According to DFT (r2SCAN), YSi2TaO8 (I-4m2) has a m_e* of 2.10 m0.